Calculated properties

rev-vdW-DF2 gives the reaction Ta(CH3O)4(NH)* → Ta(CH3O)4N* + H* on N-terminated ε-TaN(10-11) (remark: this method missed its lab check) an intrinsic activation energy of the surface step, from the adsorbed reactant of 0.94 eV.
PBEsol ΔSCF on r2SCAN+rVV10 geometries gives a Zr atom (in a molecule with no bond to the surface; bonded to 3 N and 5 C) of intact adsorbed ZrCp(NMe2)3 on β-Si3N4 (0001) with surface densities of 6.0 nm⁻² for NH2 and 6.0 nm⁻² for NH (surface coverage 0.67 nm⁻²) (remark: not checked against measurements; less sure for a transition metal in a compound) a Zr 3d5/2 CLS relative to gas-phase ZrCp(NMe2)3 reference (Zr bonded to 3 N and 5 C) of -0.59 eV.
ωB97M-V//ωB97X-D3(BJ) gives the gas-phase oxidative addition NbCp(CO)3 + SiH2Cl2 → Nb(SiH2Cl)CpCl(CO)3 (remark: this method missed its lab check on activation energies; part of the path wasn't followed, so the barrier may be higher) an activation enthalpy at 298 K relative to the separated reactants on the singlet surface of -18.5 kJ/mol.
PBE0-D3(BJ) on r2SCAN+rVV10 geometries gives the reaction Si-O + HCl → Si-Cl + H-O of one molecule with one Si-O bond in Hf2Si2O5N2 with an amorphous structure (site selected as typical, Si–O distance 1.67 Å, first shell of 2 O and 2 N for the attacked Si and 2 Si for the leaving O, Si–O–Si = 129°) (remark: a learned potential made the glass; the highest of 2 saddles) a theoretical E_LUMO − E_HOMO at Γ for the TS cell of 4.76 eV.
PBEsol ΔSCF on r2SCAN+rVV10 geometries gives a surface Zr atom (bonded to 6 O, and to Cl of the adsorbate; 1.3 Å below the adsorbate-free surface's top heavy atom; one of 4 alike) beside reacted SiMeCl3 (split into CH3Cl2Si (on O and Zr) and Cl (on Zr)) on bare m-ZrO2(-111) surface (surface coverage 0.75 nm⁻²) (remark: its lab check passed, but had no case like this; its calibration, in a metal, may not carry over; other products may be lower; less sure for a transition metal in a compound) a Zr 3d5/2 binding energy (referenced to the vacuum level of the adsorbate-free surface, calibrated to one measured line) of 186.49 eV.
PBEsol ΔSCF on r2SCAN+rVV10 geometries predicts that a surface Ti atom (bonded to 5 O, and to O of the adsorbate; 0.7 Å below the adsorbate-free surface's top heavy atom) beside intact adsorbed acetic acid on bare (101) surface of anatase TiO2 (surface coverage 0.86 nm⁻²) (remark: less sure for a transition metal in a compound) has a Ti 2p3/2 relative binding energy (substrate line set to zero) of 0.14 eV.
r²SCAN predicts that an O atom (bonded to 2 Ga and 1 Zn; 3.39 Å from the defect) at an O vacancy (charge 0; the missing O was bonded to 3 Ga; nearest metals Ga at 1.5 Å, Ga at 1.7 Å, Ga at 2.4 Å, Ga at 3.1 Å and Ga at 3.4 Å) in amorphous Ga-Zn oxide (Ga:Zn = 5:1) (remark: not checked against measurements; a learned potential made the glass; with the core hole its sign may differ) has an initial-state ΔBE(O 1s) vs. the O mean in the defect-free film of -0.14 eV and an initial-state O 1s core-level shift (CLS) from the same atom's binding energy in the pristine structure of 0.05 eV.
RPBE//r2SCAN+rVV10 predicts that the ligand transfer F* + NbCl5 → Cl* + NbFCl4, which hands Cl to a top Al atom (originally bonded to 2 O and 2 F) on fluorinated α-Al2O3(0001) with 10.2 F/nm² (surface area of 1.37 nm² per cell) (remark: not checked against measurements; the starting site has a lower form) has an energy of adsorption before the reaction step (negative if bound) of 0.08 eV, a reaction energy ΔE = E(separated products) − E(separated reactants) of -0.01 eV, a ΔE from separated reactants to adsorbed products, prior to desorption of 0.35 eV and a product desorption energy of -0.36 eV.
PBEsol + Landauer transport predicts that the fcc Ir(111) / Ir2Si-terminated MnP-type IrSi(101) junction (bottom-up, matched 12:3 in-plane cells, ≤ 1.8% lattice strain, aligned close-packed directions) (remark: the same calculation in r2SCAN missed its lab check on sharp joins of pure metals; an idealized interface; may not be converged) has an area-specific resistance of 5.86 fΩ m², an average electron reflection coefficient, incident from the bottom Ir of 93.6 %, an averaged electron reflection probability from the overlying IrSi side of 47.0 % and an area-normalized Landauer conductance of 0.1200 ×10¹⁵ S/m².
r²SCAN predicts that an extra Ar atom in amorphous W2N (in one cell, at the most stable site, with nearby atoms N 2.49, W 2.51, N 2.59, N 2.75, N 2.85, N 2.87, W 2.94, W 3.10, W 3.12, W 3.14 Å away) (remark: a most stable site has a host atom moved to another place, and a lower one may have been missed; a learned potential made the glass) has an argon vibrational wavenumber in the fixed host (lowest of three modes) of 197 cm^-1, a middle of the three Ar normal-mode frequencies in a rigid host of 203 cm^-1 and an ω_max of the three Ar vibrational modes in the frozen-host approximation of 319 cm^-1.
r²SCAN gives an O atom (of a hydroxyl; neighbours Ga at 1.85 Å (which has 4 O), In at 2.15 Å (6 O); H at 0.974 Å; 0.97 Å from the defect) at interstitial H (charge +1; as a hydroxyl; nearest metals Ga at 2.4 Å, In at 2.6 Å, In at 2.7 Å, In at 3.0 Å and Ga at 3.1 Å) in a-In-Ga-O (cation ratio In:Ga = 1:2) (remark: such values missed their lab check; a learned potential made the glass; the sign means little, as η is near 1) a ¹⁷O C_Q of 7.05 MHz and an asymmetry parameter of the nuclear quadrupole interaction of 0.94.
GGA-PBEsol gives palladium replacing aluminum at the 60-degree (1/2)⟨110⟩ dislocation in cubic aluminium (space group No. 225) (1/2⟨110⟩(111) slip system, dislocation line along ⟨110⟩, one defect every 8.5 Å along the dislocation) (remark: the same calculation in r2SCAN missed its lab check) a binding energy to the dislocation (positive = attractive) of 0.19 eV.